Q: What does PBEsol give for Be2Zn4SeTe5 (Cm, no. 8)?
A: The calculated width of the largest electronic gap close to E_F is 1.399 eV and the calculated gap between the highest occupied and lowest unoccupied levels is 1.399 eV.

Task: estimate the mBEEF result for the (10-10) surface of Mg3Y3Pt2Al (P-62m) (12.9 Å film) (remark: doubtful).
Answer: electronic density of states near the Fermi level (within about 0.2 eV) 0.720 states/eV per atom

Q: What does SOGGA give for the (001) facet of Cu2InSn (Pmmn, no. 59) (film 7.1 angstroms in thickness)?
A: The WF is 3.9 eV.

Q: What does BEEF-vdW give for copper (C2/m, no. 12)?
A: The electronic density of states near the Fermi level (within about 0.4 eV) is 0.280 states/eV per atom.

Q: What does HSE06+D3(BJ) give for K substituting for vanadium (9-fold site) in β-vanadium pentoxide (1/8 substitution) (remark: doubtful: it includes the strain energy of another functional's geometry)?
A: The ΔE_sub is 7.9 eV.

Q: What does PBEsol give for the (010) facet of laurionite-type SrHOI (film 10.5 angstroms in thickness)?
A: The electron affinity χ is 1.8 eV.

Q: What does r2SCAN give for Sn substituting for Si (next to 5 Si, 1 Ta and 4 W) in TaW2Mo2Si10 (I4/mmm) (10% Sn)?
A: The electronic density of states near the Fermi level (within about 0.4 eV) is 0.189 states/eV per atom.

Task: estimate the r2SCAN result for a neutral Sb vacancy in Ni5Ga2Sb (I4/mmm, no. 139) (32-atom supercell).
Answer: electronic density of states near the Fermi level (within about 0.4 eV) 0.655 states/eV per atom